Computed values

r2SCAN meta-GGA predicts that Co3In (Cmcm) has a magnetic moment of 0.0 μB per atom.
r2SCAN meta-GGA gives Al2RuO6 (Pbcn) (remark: the magnetic order is undecided) a magnetic moment of 0.0 μB per atom.
RPBE against the same mixture relaxed again gives hexagonal C$_{2}$MoOs$_{5}$Re$_{2}$ (P-6m2) (compare: mixture) a RPBE formation energy with respect to the mixture of competing phases of 75 meV per atom.
r2SCAN+U predicts that triclinic O$_{6}$RuV$_{2}$ (P-1) has a formation energy of -2.1 eV atom⁻¹.